Calculations on Si₂GeS₆ [Fdd2] with PBEsol yield a ΔHf of -0.57 eV per atom.
Calculations on CaPS₂Br [C2/m] with rev-vdW-DF2 yield a ΔHf of -1.15 eV per atom.
Calculations on TaNbRu₆ [P4/mmm] with PET-OMAD-S (machine-learned potential) yield a ΔHf of -0.16 eV per atom.
With r2SCAN, we obtain for AuBiW2O8 [P-1] a ΔHf of -1.78 eV per atom.
Calculations on AgHg2InSe4 [I-42m] with LDA yield a ΔHf of -0.29 eV per atom.
Calculations on LiGeP₂ [I4̄2d] with HSE06 yield a ΔHf of -0.01 eV per atom.
With SevenNet-l3i5+D3(BJ) (machine-learned potential), we obtain for BiAlSb2S6 [R3m] a ΔHf of -0.54 eV per atom.
With WC, we obtain for CuHf₂As₃ [P4̄m2] (remark: doubtful: it includes the strain energy of another functional's geometry) a ΔHf of -0.68 eV per atom.
Calculations on TiV2CN2 [I4mm] with HSE06 (remark: doubtful: it includes the strain energy of another functional's geometry) yield a ΔHf of -1.15 eV per atom.
With HSE06, we obtain for Sr2LaRuO6 [P-1] (remark: not the ground state) a ΔHf of -2.44 eV per atom.
Calculations on AgSnSb [F4̄3m] with PBEsol+D3(BJ) yield a ΔHf of 0.03 eV per atom.
With HSE06, we obtain for Ta4NbV2 [Cmmm] a ΔHf of -0.03 eV per atom.
With HSE06, we obtain for Ba₄Zn [I4/m] a ΔHf of -0.06 eV per atom.
Calculations on InAsO₄ [Cmmm] with PBEsol yield a ΔHf of -1.37 eV per atom. When InAsO4 (phase not stated) is measured, the formation enthalpy is -233.8 kcal/mol (298 K).
Calculations on L12 CrPd₃ with r2SCAN (remark: not the ground state) yield a ΔHf of -0.13 eV per atom.
With r2SCAN+SOC, we obtain for Sr₄PbTe₅ [I4/m] (remark: doubtful: it includes the strain energy of another functional's geometry) a ΔHf of -1.70 eV per atom.
With r2SCAN, we obtain for SiGe₃O₈ [P1] a ΔHf of -2.04 eV per atom.
With r2SCAN+D3(BJ)-ATM, we obtain for TiWS₂Te₂ [P3m1] a ΔHf of -0.76 eV per atom.
Calculations on Ga2B6N5P3 [P3m1] with PBEsol yield a ΔHf of -0.35 eV per atom.
Calculations on Y₂In₂AlN₅ [R3̄m] with PET-OMat-S (machine-learned potential) yield a ΔHf of -0.76 eV per atom.
Calculations on ScBr₂I [C2/m] with r2SCAN (remark: doubtful: it includes the strain energy of another functional's geometry) yield a ΔHf of -1.58 eV per atom.
With PBEsol, we obtain for RbNaAuSb [Ama2] a ΔHf of -0.39 eV per atom.
Calculations on SrZnHgAl₂ [Cmcm] with PET-OMAD-S (machine-learned potential) yield a ΔHf of -0.34 eV per atom.
Calculations on La₂YNi₂ [Cmmm] with r2SCAN yield a ΔHf of -0.21 eV per atom.
With HSE06, we obtain for LuInF₄ [C2/c] a ΔHf of -3.37 eV per atom.
With rev-vdW-DF2, we obtain for Ag4Zn2InGa [Cmmm] (remark: doubtful: it includes the strain energy of another functional's geometry) a ΔHf of 0.02 eV per atom.
With PBEsol, we obtain for YNi₃Cu₂ [P6/mmm] a ΔHf of -0.28 eV per atom.
With HSE06, we obtain for BaPdAlGa [R3m] a ΔHf of -0.63 eV per atom.
With PBEsol, we obtain for Na₂SrSnTe₄ [I4̄2m] a ΔHf of -0.83 eV per atom.
With WC, we obtain for Sr2CuO2F [R-3m] (remark: doubtful: it includes the strain energy of another functional's geometry) a ΔHf of -2.46 eV per atom.
With r2SCAN, we obtain for quaternary Heusler CrFeCoGe [F4̄3m] a ΔHf of 0.06 eV per atom.
Calculations on VAl [Cmmm] with RPA@r2SCAN yield a ΔHf of -0.25 eV per atom.